Computed values

Compound & System & Theory & Remark & Calculated mean energy of the second-lowest majority-spin Mn d gap level relative to the VBM [eV] & Calculated bottom of the second-lowest majority-spin Mn d level in the gap (above the valence band edge) [eV] & Calculated top of the second-lowest majority-spin Mn d level in the gap (above the valence band edge) [eV] & Occupancy of the next-to-lowest majority-spin Mn d level within the gap [%] & Share on Mn of the second-lowest majority-spin Mn d level in the gap [%] \\
\hline
1.3×10²¹ cm⁻³ Mn-doped SiC (polytype 4H, P63mc, Si-site dopant fraction 2.78%) & dopants: neutral and periodic, site: quasi-cubic, neighbors: 4 C, lattice: undoped r2SCAN, site symmetry: 3m, SOC: off & TASK on r2SCAN geometries & not checked against measurements; another form is close in energy, and other methods may prefer it & 1.53 & 1.44 & 1.64 & 0.0 & 45 \\